Calculations on Ti4InSiC2 (P-6m2) with PBEsol+DMFT yield a largest long-lived d-shell local moment in the paramagnetic state of 0.073 μB, a maximum short-time (τ = 0) d-shell moment of 1.567 μB and a QP mass enhancement of 1.108.
With PBEsol+DMFT, we obtain for RuSi (P4/nmm) a largest long-lived d-shell local moment in the paramagnetic state of 0.097 μB, a maximum short-time (τ = 0) d-shell moment of 1.442 μB and a QP mass enhancement of 1.143.
With PBEsol+DMFT, we obtain for LiPdSiY (F-43m) a largest long-lived d-shell local moment in the paramagnetic state of 0.012 μB and a maximum short-time (τ = 0) d-shell moment of 0.779 μB.
With PBEsol+DMFT, we obtain for TaNb2WP4 (Pmm2) a largest long-lived d-shell local moment in the paramagnetic state of 0.077 μB, a maximum short-time (τ = 0) d-shell moment of 1.713 μB and a QP mass enhancement of 1.036.